DFT results

Calculations on a neutral O interstitial in half-Heusler TiPtSn [F-43m] (24-atom cell, from the pure elements) with SCAN (remark: doubtful: it includes the strain energy of another functional's geometry) yield a formation energy of -0.5 eV.
Calculations on the V_Zn[0] defect in ZnMg₃O₄ [R3̄m] (32-atom cell, from the pure elements) with DFT-LDA (remark: doubtful: it includes the strain energy of another functional's geometry) yield a formation energy of 6.4 eV.
With MACE-MPA-0 (machine-learned potential), we obtain for the V_Zn[0] defect (next to 1 S and 3 Se) in Zn₂SSe [R3m] (28-atom cell, from the pure elements) a formation energy of 2.9 eV.
With DFT (PBEsol), we obtain for a neutral Si-on-Sn antisite (site 2 of 2) in Sn2Ge5Si5 [P1] (36-atom cell, from the pure elements) a formation energy of -0.3 eV.
Calculations on the Hᵢ[0] defect in Zn₂MgO₃ [P3m1] (36-atom cell, from the pure elements) with SevenNet-0 (machine-learned potential) yield a formation energy of 1.1 eV.
With RPBE, we obtain for the V_Zr[0] defect in zirconium titanate [I4̄m2] (under +1.6% of biaxial strain in the (001) plane, 30-atom cell, from the pure elements) (remark: doubtful: it includes the strain energy of another functional's geometry) a formation energy of 14.9 eV.
Calculations on the V_Li[0] defect (site 1 of 3) in Li₅SbO₅ [C2/m] (44-atom cell, from the pure elements) with DFT (PBEsol) yield a formation energy of 4.6 eV.
Calculations on the V_Na[0] defect in rocksalt sodium bromide [Fm3̄m] (32-atom cell, Na-rich) with SevenNet-l3i5 (machine-learned potential) yield a formation energy of 3.1 eV.
Calculations on the Oᵢ[0] defect in TiHfSi₄ [F222] (36-atom cell, from the pure elements) with DFT (PBEsol) yield a formation energy of -1.4 eV.
Calculations on the Cuᵢ[0] defect in stannite copper zinc germanium sulfide [I4̄2m] (32-atom cell, from the pure elements) with MACE-MPA-0 (machine-learned potential) yield a formation energy of 1.2 eV.
With DFT (PBEsol), we obtain for the V_S[0] defect (next to 1 Nb and 2 W) in a sheet of W₂NbS₆ (27-atom cell, from the pure elements) a formation energy of 3.2 eV.
Calculations on a neutral Te vacancy in trigonal Te [P3121] (27-atom cell, from the pure elements) with PBE+D3(BJ) (remark: doubtful) yield a formation energy of 0.8 eV. Measurements on Te (P3121) find a vacancy formation energy of 0.8 eV (single crystal, approximate, from quenched-in acceptor concentration attributed to vacancies, quenching).
Calculations on the V_Se[0] defect (site 2 of 3) in a sheet of antimony selenide (30-atom cell, Se-rich) with DFT (PBE) yield a formation energy of 1.3 eV.
With DFT (PBE), we obtain for the Co_Ti[0] defect in CoTiGe₂Si₂ [R3m] (24-atom cell, from the pure elements) a formation energy of 1.6 eV.
Calculations on the V_P[0] defect (site 1 of 4) in Ga₃InP₄ [R3m] (32-atom cell, from the pure elements) with PBE+D3 (remark: doubtful: it includes the strain energy of another functional's geometry) yield a formation energy of 3.2 eV.
With DFT (PBE), we obtain for the Al_Sc[0] defect (site 1 of 2) in AlSc₄N₅ [R3̄m] (40-atom cell, from the pure elements) a formation energy of 2.1 eV.
Calculations on the Cu_W[0] defect in Al₅CuMoW [P4/mmm] (32-atom cell, from the pure elements) with optB88-vdW (remark: doubtful: it includes the strain energy of another functional's geometry) yield a formation energy of 0.6 eV.
With DFT-LDA, we obtain for the V_Sb[0] defect in TaK₃Sb₂O₉ [P3̄m1] (30-atom cell, from the pure elements) a formation energy of 13.6 eV.
Calculations on the V_Te[0] defect in Ba₂OTe [C2/m] (under +0.75% of biaxial strain in the (11-20) plane (on the ordered crystal's own axes), 36-atom cell, from the pure elements) with PBE+D3(BJ) (remark: doubtful: it includes the strain energy of another functional's geometry) yield a formation energy of 3.5 eV.
Calculations on the Hᵢ[0] defect in MoWSe₄ [P6̄m2] (24-atom cell, from the pure elements) with DFT-LDA (remark: doubtful: it includes the strain energy of another functional's geometry) yield a formation energy of 0.8 eV.
With DFT (PBE), we obtain for a neutral S interstitial in WSn3S8 [R-3m] (24-atom cell, from the pure elements) a formation energy of 0.6 eV.
With r2SCAN+D3(BJ)-ATM, we obtain for the V_Cd[0] defect (site 6 of 6) in Cd₆TeS₃Se₂ [Cm] (36-atom cell, from the pure elements) (remark: doubtful: it includes the strain energy of another functional's geometry) a formation energy of 4.0 eV.
With DFT-LDA, we obtain for the V_Ge[0] defect (site 2 of 5) in SiGe [P1] (30-atom cell, Ge-rich) (remark: doubtful: it includes the strain energy of another functional's geometry) a formation energy of 2.9 eV.
Calculations on a neutral Ge vacancy (site 4 of 5) in SiGe7 [Amm2] (32-atom cell, Si-rich) with rSCAN (remark: doubtful: it includes the strain energy of another functional's geometry) yield a formation energy of 3.1 eV.
With SevenNet-l3i5 (machine-learned potential), we obtain for the Fᵢ[0] defect in ReO3-type aluminum fluoride (32-atom cell, F-rich) a formation energy of 1.2 eV.
With r2SCAN+D3(BJ), we obtain for the S_Sn[0] defect (site 3 of 4) in Sn₄SSe₇ [Pm] (24-atom cell, from the pure elements) a formation energy of 2.8 eV.
Calculations on the Oᵢ[0] defect in Mg₂SiGeO₆ [Cm] (30-atom cell, from the pure elements) with DFT (PBEsol) (remark: doubtful: it includes the strain energy of another functional's geometry) yield a formation energy of 0.8 eV.
Calculations on a neutral Ti vacancy in A15 Ti3Ir [Pm-3n] (32-atom cell, Ir-rich) with SevenNet-l3i5 (machine-learned potential) yield a formation energy of 0.8 eV.
Calculations on the Sn_Si[0] defect (next to 2 Si and 2 Sn) in Sn₆Ge₃Si₅ [P1] (28-atom cell, from the pure elements) with DFT (PBE) yield a formation energy of 0.2 eV.
With DFT (PBEsol), we obtain for a neutral Al interstitial in AlAs [Pa-3] (32-atom cell, Al-rich) a formation energy of 2.4 eV.
With DFT (PBEsol), we obtain for the Nbᵢ[0] defect in Nb₂ScYO₈ [P2] (24-atom cell, from the pure elements) a formation energy of 2.8 eV.
With DFT (PBE), we obtain for a neutral Te vacancy (site 4 of 4) in Hg3Zn2SeTe4 [Cm] (30-atom cell, from the pure elements) (remark: doubtful: it includes the strain energy of another functional's geometry) a formation energy of 1.0 eV.